Calculated properties

reduced-density amorphous InGaZnO4 (ρ = 5.53 g cm⁻³), O atom (neighbours In at 2.07 Å (which has 5 O), In at 2.13 Å (6 O), In at 2.18 Å (6 O); 2.93 Å from the defect) at an O vacancy (charge +1; the missing O was bonded to 3 In and 1 Ga; nearest metals Ga at 1.8 Å, In at 2.3 Å, In at 2.5 Å, In at 2.7 Å and Ga at 3.3 Å) by HSE06 on r2SCAN geometries (remark: a learned potential made the glass; this form is never the stable one in HSE06) => s contribution to the local spin moment in the PAW sphere 0.008 electrons, spin-up minus spin-down p occupancy of the atom's PAW sphere 0.048 electrons
amorphous Ga-Zn oxide (Ga:Zn = 1:5), Zn atom (neighbours O at 1.89, 1.91, 1.99 and 2.05 Å; nearest metal Zn at 2.85 Å; 6.27 Å from the defect) at an O vacancy holding one H (charge 0; as H on metal; the missing O was bonded to 1 Ga and 3 Zn; nearest metals Ga at 1.7 Å, Zn at 2.2 Å, Zn at 2.3 Å, Zn at 2.7 Å and Zn at 3.3 Å) by DFT (r2SCAN) (remark: a learned potential made the glass; it may ionize in a larger cell; this form is never the stable one in HSE06) => s contribution to the local spin moment in the PAW sphere 0.003 electrons, spin-up minus spin-down p occupancy of the atom's PAW sphere 0.003 electrons, d-orbital spin population in the atom's PAW sphere 0.002 electrons
a-InGaZnO (In:Ga:Zn = 1:4:1), O atom (neighbours Ga at 1.87 Å (which has 4 O), Ga at 1.87 Å (3 O), Ga at 2.13 Å (5 O), In at 2.56 Å (6 O); 2.9 Å from the defect) at an O vacancy (charge +1; the missing O was bonded to 3 Ga and 1 Zn; nearest metals Ga at 1.7 Å, Ga at 2.0 Å, Ga at 2.4 Å, Zn at 2.6 Å and Ga at 3.6 Å) by DFT (r2SCAN) (remark: a learned potential made the glass; this form is never the stable one in HSE06) => s contribution to the local spin moment in the PAW sphere 0.003 electrons, spin-up minus spin-down p occupancy of the atom's PAW sphere 0.053 electrons
In-Zn-O in the amorphous phase (In:Zn at. ratio 2:1), In atom (neighbours O at 2.08, 2.09, 2.14, 2.18 and 2.19 Å; nearest metal Zn at 3.07 Å; 4.25 Å from the defect) at interstitial H (charge 0; as H on metal; nearest metals Zn at 1.7 Å, In at 2.3 Å, Zn at 2.4 Å, Zn at 2.6 Å and In at 3.2 Å) by LAK on r2SCAN geometries (remark: a learned potential made the glass; the structure isn't a minimum in HSE06; this form is never the stable one in HSE06) => s contribution to the local spin moment in the PAW sphere -0.002 electrons, spin-up minus spin-down p occupancy of the atom's PAW sphere -0.001 electrons, d-orbital spin population in the atom's PAW sphere 0.001 electrons
amorphous Ga-Zn oxide (Ga:Zn = 1:1), O atom (neighbours Ga at 1.87 Å (which has 3 O), Ga at 1.93 Å (5 O), Zn at 2.10 Å (4 O), Zn at 2.21 Å (5 O); 2.3 Å from the defect) at an O vacancy (charge +1; the missing O was bonded to 1 Ga and 2 Zn; nearest metals Ga at 1.8 Å, Zn at 2.1 Å, Zn at 2.2 Å, Ga at 2.9 Å and Ga at 3.3 Å) by DFT (r2SCAN) (remark: a learned potential made the glass; this form is never the stable one in HSE06) => s contribution to the local spin moment in the PAW sphere 0.009 electrons, spin-up minus spin-down p occupancy of the atom's PAW sphere 0.089 electrons
a-InGaZnO (In:Ga:Zn = 1:2:1), O atom (neighbours Ga at 1.86 Å (which has 4 O), Ga at 1.94 Å (5 O), Zn at 1.96 Å (4 O); 3.16 Å from the defect) at an O vacancy (charge +1; the missing O was bonded to 3 Ga; nearest metals Ga at 1.7 Å, Ga at 1.9 Å, Ga at 2.6 Å, Ga at 3.4 Å and Zn at 3.4 Å) by HSE06 on r2SCAN geometries (remark: a learned potential made the glass; this form is never the stable one in HSE06) => s contribution to the local spin moment in the PAW sphere 0.004 electrons, spin-up minus spin-down p occupancy of the atom's PAW sphere 0.057 electrons
amorphous In-Ga-Zn oxide (In:Ga:Zn = 1:1:2), In atom (neighbours O at 2.04, 2.13, 2.15, 2.19 and 2.23 Å; H at 2.19 Å; nearest metal In at 3.06 Å; 2.19 Å from the defect) at interstitial H (charge 0; as H on metal; nearest metals Zn at 1.7 Å, In at 2.2 Å, Zn at 2.4 Å, Zn at 2.6 Å and Zn at 3.2 Å) by LAK on r2SCAN geometries (remark: a learned potential made the glass; the structure isn't a minimum in HSE06; this form is never the stable one in HSE06) => s contribution to the local spin moment in the PAW sphere -0.005 electrons, spin-up minus spin-down p occupancy of the atom's PAW sphere -0.001 electrons, d-orbital spin population in the atom's PAW sphere 0.007 electrons
amorphous In-Zn oxide (In:Zn = 1:3), Zn atom (neighbours O at 1.92, 1.97 and 2.00 Å; nearest metal Zn at 2.49 Å; 2.06 Å from the defect) with the most spin in its sphere at an O vacancy (charge +1; the missing O was bonded to 1 In and 3 Zn; nearest metals Zn at 1.6 Å, In at 2.1 Å, Zn at 2.1 Å, Zn at 2.5 Å and Zn at 3.1 Å) by DFT (r2SCAN) (remark: a learned potential made the glass; it may ionize in a larger cell; this form is never the stable one in HSE06) => s contribution to the local spin moment in the PAW sphere 0.047 electrons, spin-up minus spin-down p occupancy of the atom's PAW sphere 0.046 electrons, d-orbital spin population in the atom's PAW sphere 0.007 electrons
amorphous In-Ga-Zn oxide (In:Ga:Zn = 1:3:2), Ga atom (neighbours O at 1.82, 1.84 and 1.88 Å; nearest metal Ga at 2.85 Å; 1.9 Å from the defect) with the most spin in its sphere at an O vacancy (charge +1; the missing O was bonded to 3 Ga; nearest metals Ga at 1.7 Å, Ga at 1.9 Å, Ga at 2.2 Å, Ga at 3.4 Å and Ga at 3.5 Å) by DFT (r2SCAN) (remark: a learned potential made the glass; this form is never the stable one in HSE06) => s contribution to the local spin moment in the PAW sphere 0.077 electrons, spin-up minus spin-down p occupancy of the atom's PAW sphere 0.100 electrons, d-orbital spin population in the atom's PAW sphere 0.008 electrons
In-Ga-O in the amorphous phase (In:Ga at. ratio 1:2), O atom (neighbours Ga at 1.97 Å (which has 4 O), Ga at 2.02 Å (5 O), In at 2.17 Å (6 O), Ga at 2.24 Å (4 O); 2.66 Å from the defect) at an O vacancy (charge +1; the missing O was bonded to 3 Ga; nearest metals Ga at 1.6 Å, Ga at 1.9 Å, Ga at 2.2 Å, In at 3.2 Å and Ga at 3.7 Å) by DFT (r2SCAN) (remark: a learned potential made the glass; this form is never the stable one in HSE06) => s contribution to the local spin moment in the PAW sphere 0.013 electrons, spin-up minus spin-down p occupancy of the atom's PAW sphere 0.099 electrons
Ga-Zn-O in the amorphous phase (Ga:Zn at. ratio 5:1), H atom (neighbours Zn at 1.64 Å (which has 3 O); nearest O at 2.26 and 2.38 Å; H at 2.12 Å) with the most spin in its sphere at an O vacancy holding two H (charge +1; as two H on metals; the missing O was bonded to 2 Ga and 2 Zn; nearest metals Ga at 2.0 Å, Zn at 2.0 Å, Zn at 2.3 Å, Ga at 2.4 Å and Ga at 3.3 Å) by LAK on r2SCAN geometries (remark: a learned potential made the glass; this form is never the stable one in HSE06) => s contribution to the local spin moment in the PAW sphere 0.208 electrons
In-Ga-O in the amorphous phase (In:Ga at. ratio 2:1), In atom (neighbours O at 2.07, 2.08, 2.14, 2.28 and 2.29 Å; nearest metal In at 3.04 Å; 2.19 Å from the defect) at an O vacancy (charge +1; the missing O was bonded to 4 In; nearest metals In at 2.1 Å, In at 2.2 Å, In at 2.4 Å, In at 2.5 Å and Ga at 3.4 Å) by LAK on r2SCAN geometries (remark: a learned potential made the glass; it may ionize in a larger cell; this form is never the stable one in HSE06) => s contribution to the local spin moment in the PAW sphere 0.022 electrons, spin-up minus spin-down p occupancy of the atom's PAW sphere 0.017 electrons, d-orbital spin population in the atom's PAW sphere 0.006 electrons
Ga-Zn-O in the amorphous phase (Ga:Zn at. ratio 1:2), Ga atom (neighbours O at 1.83, 1.83, 1.85 and 1.89 Å; nearest metal Zn at 2.84 Å; 3.99 Å from the defect) at an O vacancy (charge +1; the missing O was bonded to 4 Zn; nearest metals Zn at 1.8 Å, Zn at 2.4 Å, Zn at 2.5 Å, Zn at 2.5 Å and Ga at 3.2 Å) by LAK on r2SCAN geometries (remark: a learned potential made the glass; this form is never the stable one in HSE06) => s contribution to the local spin moment in the PAW sphere 0.002 electrons, spin-up minus spin-down p occupancy of the atom's PAW sphere 0.001 electrons, d-orbital spin population in the atom's PAW sphere 0.000 electrons
a-InGaZnO (In:Ga:Zn = 3:1:1), O atom (neighbours In at 2.10 Å (which has 4 O), In at 2.24 Å (6 O), In at 2.42 Å (6 O), In at 2.50 Å (6 O); 3.35 Å from the defect) at an O vacancy (charge +1; the missing O was bonded to 4 In; nearest metals In at 2.1 Å, In at 2.2 Å, In at 2.6 Å, In at 2.6 Å and In at 3.7 Å) by LAK on r2SCAN geometries (remark: a learned potential made the glass; it may ionize in a larger cell; this form is never the stable one in HSE06) => s contribution to the local spin moment in the PAW sphere 0.004 electrons, spin-up minus spin-down p occupancy of the atom's PAW sphere 0.053 electrons
amorphous In-Ga-Zn oxide (In:Ga:Zn = 1:1:4), O atom (neighbours Zn at 1.90 Å (which has 3 O), Zn at 2.00 Å (4 O), Zn at 2.03 Å (5 O), Zn at 2.06 Å (4 O); 2.94 Å from the defect) at an O vacancy (charge +1; the missing O was bonded to 4 Zn; nearest metals Zn at 1.8 Å, Zn at 1.9 Å, Zn at 2.0 Å, Zn at 2.3 Å and Ga at 3.5 Å) by LAK on r2SCAN geometries (remark: a learned potential made the glass; this form is never the stable one in HSE06) => s contribution to the local spin moment in the PAW sphere 0.002 electrons, spin-up minus spin-down p occupancy of the atom's PAW sphere 0.056 electrons
amorphous In-Ga-Zn oxide (In:Ga:Zn = 3:2:1), In atom (neighbours O at 2.11, 2.14, 2.19, 2.20, 2.21 and 2.38 Å; nearest metal Zn at 2.97 Å; 5.03 Å from the defect) at an O vacancy (charge +1; the missing O was bonded to 2 In and 2 Ga; nearest metals In at 2.1 Å, Ga at 2.3 Å, In at 2.3 Å, Ga at 2.4 Å and In at 3.0 Å) by DFT (r2SCAN) (remark: a learned potential made the glass; it may ionize in a larger cell; this form is never the stable one in HSE06) => s contribution to the local spin moment in the PAW sphere 0.007 electrons, spin-up minus spin-down p occupancy of the atom's PAW sphere 0.001 electrons, d-orbital spin population in the atom's PAW sphere 0.000 electrons